Simulation summary

[HSE06 on r2SCAN geometries] In-Ga-Zn oxide (amorphous, 1:2:1 metal atomic ratio), O atom (bonded to 2 Ga and 2 Zn; to 2 Ga and 1 Zn without the defect; 3.56 Å from the defect) at an O vacancy holding two H (charge +2; as one H on metal and a hydroxyl; the missing O was bonded to 1 In, 2 Ga and 1 Zn; nearest metals Ga at 1.7 Å, Ga at 2.2 Å, In at 2.4 Å, Zn at 2.5 Å and Zn at 3.6 Å) (remark: such values missed their lab check; a learned potential made the glass): ¹⁷O quadrupolar coupling constant C_Q = 4.20 MHz
[B3LYP-D4/C-PCM] aqueous cleavage of the Si-O bond of SiF3-OH by OH⁻, explicit solvation by 3 further H2O, 1 mol dm⁻³ etchant, by an associative mechanism (remark: this method missed its lab check): Gibbs free energy at 25 °C of the upper point relative to the lower point (points taken from the ωB97M-V barrier) = 69.6 kJ/mol
[B3LYP-D4/C-PCM] second transition state in the aqueous cleavage of the Si-O bond of SiF3-OSi(NH2)3 (a cluster model of silicon oxynitride) by OH⁻, 3 further explicit waters, etchant at 1 mol/L, associative path; at this point: 2 H transfers: Si–O distance to the leaving group = 1.628 Å, imaginary frequency magnitude = 512 1/cm
[RPBE] a Si dangling bond (backed by three Si) near the interface of HfSiO4 on Si(001), 0.6 Å into the Si from interface 1, the upper (001) face of Si against HfSiO4, total charge 0, reaction: Si• + H2O → Si-OH + H (remark: one path at one site in one model; the released atom ends up bonded, not free; an end point may not be fully relaxed; the path dips below its start; the path dips below its end; the reactants have a lower arrangement; the products have a lower arrangement; not checked against measurements): energy of the final state relative to the initial state = 0.04 eV
[transition-state theory on r2SCAN+rVV10 (no better than guessing on published processes)] bare Cu(111) vs. methylated amorphous SiO2 standing in for SiOCH, σ(Si-CH3) = 2.8 nm⁻², σ(OH) = 1.4 nm⁻², initial uptake of TiBr4 after the inhibitor (dimethylamino)trimethylsilane (100 Pa; a layer with a one-molecule gap in each cell wherever it stays, which leaves SiOCH with none), precursor pressure of 10 Pa (remark: this method missed its lab check on sticking probabilities; first steps on ideal surfaces, not a film's selectivity; one patch of a glass that a learned potential made; the slab may have a lower form; this approach missed its lab check on selectivity; uptake on Cu(111) is rough): log10 of the relative uptake rate on Cu(111) versus SiOCH at 250 °C = 4.0
[r2SCAN+rVV10] Ge-substituted Pbca ZrO2 (antipolar orthorhombic), Ge/(all cations) = 6.25%, epitaxially strained to the (111) plane of the polar phase at +2% biaxial strain, in its own lowest-energy orientation, single Zr30Ge2O64 SQS (remark: not checked against measurements): shortest lattice parameter of the pseudocubic cell = 5.077 Å, intermediate pseudocubic lattice constant = 5.098 Å, longest pseudocubic lattice parameter = 5.292 Å
[r2SCAN] H interstitial near the interface of SiO2 and Si0.75Ge0.25(001) strained to Si, 0.4 Å inside a-SiO2 from interface 1, Si coordination number 1 (q = +1) and 1 (q = -1) (remark: one site in one model; includes a wider rearrangement of the stack; the same calculation in HSE06 missed its lab check): ε(+1/-1) − E_VBM, Si0.75Ge0.25 = 0.55 eV
[HSE06-D3(BJ)//r2SCAN+rVV10] Ge(100)-(2×1):OH,H with one OH and one H per dimer and the OH groups aligned along one side of the row, reaction O-H* + Ti(OiPr)4 → O-Ti(OiPr)3* + iPrOH (first ligand exchange), slab model with a 1.28 nm² lateral cell (remark: r2SCAN+rVV10 missed its lab check on barriers): maximum uphill energy along the full pathway through desorption, from any state to any later one = 0.39 eV
[optB88-vdW//rev-vdW-DF2] AlBrCl3* dissociation to AlBrCl2* + Cl* on the (110) face of the γ phase of TiAl, Al-terminated (remark: this method puts whole depositions too far uphill): ΔE of reaction with adsorbates at infinite separation = -0.28 eV
[optB88-vdW on rev-vdW-DF2 geometries] adsorbate-free TiN(100), ordered monolayer of the phosphonic acid C12H27O3P (R-PO(OH)2 → RPO3H* + ½ H2, R = dodecyl), grafting density 3.74 molecules/nm², 1 per simulation cell (remark: this kind of calculation missed its lab check; such changes were mostly too negative; noisy by about 0.05 eV): work-function modification Δϕ due to the coating = 0.51 eV
[r2SCAN + Boltzmann transport with a constant relaxation time] Ni3Ti-type TiPt3, relaxed using the r2SCAN functional (remark: this method missed its lab check on Hall coefficients for a constant mean free path): low-field ordinary Hall constant at 295 K for a field applied along the a direction (positive if hole-like) = 79.0 ×10⁻¹⁰ m³/C, low-field ordinary Hall coefficient R_H at 295 K for B ∥ c = 165 ×10⁻¹⁰ m³/C, low-field ordinary Hall constant at 295 K, averaged over field directions (positive if hole-like) = 108 ×10⁻¹⁰ m³/C
[r2SCAN+rVV10] amorphous Al2O3 surface bearing 7.2 OH groups per nm², reaction O-H* + Mo(MeCp)(CO)2(NO) → O-Mo(CO)2(NO)* + MeCpH (Mo(MeCp)(CO)2(NO) = dicarbonyl(methylcyclopentadienyl)(nitrosyl)molybdenum), 1.11 nm² of surface per supercell (remark: crowded by its periodic images; one patch of a glass that a learned potential made; the slab has a lower form): H–C separation at the saddle point for the bond that forms = 1.27 Å, Mo–O separation at the saddle point for the bond that forms = 2.03 Å, O–H separation at the saddle point for the bond that breaks = 1.38 Å, lower bound on the magnitude of the imaginary vibrational frequency at the transition state = 749 1/cm
[ωB97M-V without VV10//ωB97X-D3(BJ)] gaseous CdF2, name: cadmium difluoride: magnitude of the dipole moment = 0.01 D
[r2SCAN] Ga2O3 in C2/m, β-gallia-type structure, axes b < c < a, β = 104°, in shear on (100) along [00-1], other stresses relaxed: minimum eigenvalue of the acoustic tensor at 21% shear strain = 10.7 GPa
[optB88-vdW//r2SCAN+rVV10] clean copper (111) surface, reaction CF3C2H4SH → C3H4F3S* + H* (by S-H scission), 0.88 nm² of surface per supercell (remark: not checked against measurements): E(adsorbed products) − E(separated reactants), with the surface annealed = -1.33 eV
[HSE06] diamond cubic Si in Fd-3m, no. 227, Os interstitial defect, charge -1, spin 1/2, about D2d symmetry, nucleus: Si with 4 Si at 2.35 to 2.36 Å, 4.48 Å from the atom with the most spin, mean of 4 alike: net spin within the atom's Voronoi cell = 0.002 electrons
[r2SCAN] Σ13 (431)[-111] symmetric tilt grain boundary in fluorite CoSi2 (remark: may include another fault beside the boundary; a lower structure may exist): distance from the centre of the largest interstitial void to the nearest atomic nucleus = 2.30 Å
[r2SCAN on HSE06 geometries] 4H-SiC, vacancy–Ti defect pair (v_Si–Ti_Si), 4H phase, net charge -2, total spin 1, silicon h site and silicon k site, approximate point group Cs: total spin population on the C atoms = 1.94 electrons, total spin population on the Si atoms = 0.07 electrons, total spin population on the Ti atoms = -0.01 electrons
[transition-state theory on ωB97M(2)//PBE0-D3(BJ) with Lindemann falloff] the gas-phase reaction Al(iPr-amd)I2 → Al(CH3)I2 + CH3CH(CH3)NCNCH(CH3)CH3, iPr-amd: N,N'-diisopropylacetamidinate (remark: the same calculation in ωB97M-V missed its lab check on main-group rates; the saddle lies below the separated products; a bond opens before this saddle, over an unknown barrier): decadic logarithm of the maximum rate coefficient in s⁻¹ at 300 °C in 100 Pa of N2 = -10.1
[r2SCAN-D4/SMD//B3LYP-D4 with no outer waters] displacement of 3 H2O from [Sr(H2O)9]²⁺(aq) by C3H2O4²⁻(aq) to form [Sr(C3H2O4)(H2O)6](aq), ligand, in any protonation state: malonate (remark: the same calculation in ωB97M-V/SMD missed its lab check; the method's mean absolute error on like measurements is 8.8 log units): base-10 logarithm of the binding constant K at 25 °C = 6.9
[rev-vdW-DF2] the reaction SiHN(C(CH3)(NCH3))(CH3)* → Me-amd* + SiH* on Ru/Si-terminated CsCl-type RuSi(110), Me-amd: N,N'-dimethylacetamidinate (remark: not checked against measurements): ΔE of reaction with adsorbates at infinite separation = 0.25 eV
[DD-PBE0] oxygen vacancy in amorphous In2O3 (remark: a learned potential made the glass; may be too deep; leaves out levels buried in the valence band; some of its traps are shallow in r2SCAN, and may ionise in a larger cell): site-to-site standard deviation of the filled Kohn-Sham defect level, q = 0 = 0.34 eV
[TASK] F-decorated dangling bond on an As atom bonded to two Ga and one In near the interface between Al2O3 and the In0.5Ga0.5As(110) substrate, depth 1.0 Å in In0.5Ga0.5As, interface 2 = lower (110) In0.5Ga0.5As face meeting Al2O3 (remark: one site in one model; a metastable level in HSE06; a lower structure may be missing; the passivant doesn't stay bonded at the defect; the defect moves or rebonds away from this site; its depth differs with its charge; the same calculation in HSE06 missed its lab check): ε(-1/-2) − E_VBM, In0.5Ga0.5As = 0.14 eV
[transition-state theory on optB88-vdW//r2SCAN+rVV10] amorphous SiO2 surface bearing 4.1 OH groups per nm², bis(ethylcyclopentadienyl)ruthenium adsorbed on a full inhibitor layer of 2,2,6,6-tetramethyl-3,5-heptanedione (enol) (bound by Hthd + OH* → C11H19O2* + H2O; 1.4 per nm²), less one molecule per cell,, 10 Pa gas pressure, 1.45 nm² cell (remark: not checked against measurements; one patch of a glass that a learned potential made; the slab has a lower form; with estimated vibrations): common logarithm of the fraction of sites occupied by the intact molecule at equilibrium at 250 °C, disregarding reactions = -2.0
[B2GP-PLYP-D3(BJ)//ωB97X-D3(BJ)] gaseous Fe(PF3)3⁻, quartet, anion of: tris(trifluorophosphine)iron (remark: a ground state's spin is unsure; spin-contaminated): doublet–quartet electronic energy gap (E_D − E_Q) = 0.10 eV
[LAK on r2SCAN geometries] amorphous oxide of In and Zn in the atomic ratio 1:1, O atom (bonded to 2 In and 2 Zn; 3.99 Å from the defect) at interstitial H (charge -1; as H on metal; nearest metals In at 2.0 Å, In at 2.0 Å, Zn at 2.8 Å, In at 2.9 Å and In at 3.8 Å) (remark: such values missed their lab check; a learned potential made the glass; usually not the lowest form at this charge): ¹⁷O quadrupolar coupling constant C_Q = 2.46 MHz
[B3LYP-D4/C-PCM] third transition state in the aqueous cleavage of the Hf-N bond of Hf(OH)3-NH2 (a cluster model of the oxidised surface of a nitride of Hf) by HF2⁻, 3 further explicit waters, etchant at 1 mol/L, a path on which the metal first binds the new group; at this point: Hf-N breaks: Hf–N distance to the leaving group = 3.205 Å, imaginary frequency magnitude = 90 1/cm
[RPBE] Ni in Fm-3m, interstitial H at the 1/2⟨110⟩ edge dislocation, Burgers vector 1/2⟨110⟩, line along ⟨112⟩, glide plane (111), one defect per 8.7 Å of line: shortest interatomic distance to H at the core = 1.76 Å, Löwdin Q(H), core site = -0.27 e, Hirshfeld magnetic moment of H at the dislocation core = 0.01 Bohr magnetons, distance from the dislocation core center to the most stable site = 4.6 Å, ΔV/V (Voronoi) of its most favorable site in the clean core = 5.3 %
[optB88-vdW//rev-vdW-DF2] reaction of surface-bound Mo(NH2)Cl3 with one hydrogen adatom that leaves Mo(NH2)Cl2 and HCl adsorbed on the Mo/N-terminated (001) face of beta-phase Mo2N (remark: this method puts whole depositions too far uphill): ΔE of reaction with adsorbates at infinite separation = 2.06 eV
[r2SCAN] In-Ga-Zn oxide (amorphous, 2:2:1 metal atomic ratio), Ga atom (bonded to 5 O; 3.34 Å from the defect) at interstitial H (charge -1; as H on metal; nearest metals In at 1.8 Å, In at 2.1 Å, Ga at 3.3 Å, Zn at 3.4 Å and In at 3.6 Å) (remark: not checked against measurements; a learned potential made the glass; usually not the lowest form at this charge; without the cell's charged background, about 0.2 eV higher per unit of positive charge; with the core hole its sign may differ): initial-state gallium 1s core-electron binding energy minus its mean value in the film without defects = -0.33 eV, initial-state contribution to the Ga 1s binding energy shift, referenced to the same atom with no defect present = -0.35 eV
[PBE0-D3(BJ) on r2SCAN+rVV10 geometries] a-C:H (36 at.% H, C96H54), one HF molecule, in one cell's bottleneck window, ringed by 26 C atoms, centered 1.44 Å from the nearest glass atom before guest insertion, minimum H–C separation 1.64 Å (remark: not checked against measurements; the glass is a bond-switching model): activation energy of permeability (peak of the lowest-barrier path across the glass, gas-phase reference) = 0.89 eV, activation energy for diffusion, from the most stable site to the top of the easiest path through the glass = 1.29 eV
[PBEsol on r2SCAN geometries] an extra Mo atom in amorphous Ru50Ta50, relaxed from the largest voids, mean over sites (remark: the same calculation in r2SCAN missed its lab check; a learned potential made the glass; single hops understate the barrier to diffusion): single-hop diffusion barrier, easiest hop = 1.62 eV